| Formula | Space group | experiment | Method | Result |
|---|---|---|---|---|
| SrTeS₃ | P2₁2₁2₁ | - | r²SCAN+rVV10 shifted to the HSE06 gap | refractive index extrapolated to infinite wavelength 2.73; ε∞ 7.46; n(589 nm) 3.04; static electronic birefringence 0.034; birefringence at a wavelength of 589 nm 0.073; optical absorption edge at 1 μm⁻¹ (direct transitions only) 2.67 eV |
| AgOsF6 | R-3 | - | r²SCAN shifted to the HSE06 gap | refractive index extrapolated to infinite wavelength 1.75; ε∞ 3.05; n(589 nm) 1.83; static electronic birefringence 0.053; birefringence at a wavelength of 589 nm 0.077; Abbe number 7.9 |
| Bi2S3 | C2/m | Bi2S3 (orthorhombic, Pnma): electronic permittivity 10.9 | r²SCAN+rVV10 shifted to the HSE06 gap | refractive index extrapolated to infinite wavelength 3.31; ε∞ 10.9; n(589 nm) 4.04; static electronic birefringence 0.273; birefringence at a wavelength of 589 nm 0.405; optical absorption edge at 1 μm⁻¹ (direct transitions only) 1.90 eV |
| ZnO | I4/m | ZnO (wurtzite, P63mc): electronic permittivity 3.7 (298 K); ZnO (zincite, P63mc): refractive index 2, size of the birefringence 0.016 (at 589 nm, uniaxial positive) | r²SCAN shifted to the HSE06 gap | refractive index extrapolated to infinite wavelength 1.82; ε∞ 3.32; n(589 nm) 1.89; static electronic birefringence 0.001; birefringence at a wavelength of 589 nm 0.012; Abbe number 12 |